Calculated properties

We ran DFT (r2SCAN) on NbMgLi5N4 (space group Pmmn) and found that its V/N is 10 Å³/atom.